OH-terminated SiO2(101) (α-cristobalite, single silanols, 4.9 OH nm⁻²), etch step (*O)SiF(CH3)2 + HF(g) → *OH + SiF2(CH3)2(g) (HF breaking the last Si-O back bond), in-plane cell area of 1.63 nm² by rev-vdW-DF2//r2SCAN+rVV10 (remark: r2SCAN+rVV10 missed its lab check on barriers) → activation barrier relative to the adsorbed reactants 1.16 eV, transition-state energy minus the sum of the isolated reactant energies 0.54 eV, reverse activation barrier with respect to the adsorbed final state 1.02 eV
monoclinic HfO2 [P21/c], vacancy of Hf next to interstitial H, net spin 0 μB at charge -1 and 1 μB at charge -2, in a metastable form at charge -2 by DFT-HSE06 (remark: one charge is never the lowest (negative U); one vibration describes it poorly; from an extrapolated curve; such values missed their lab check) → mean number of phonons emitted (Huang–Rhys factor) on relaxing in charge state -1 from the charge -2 geometry 34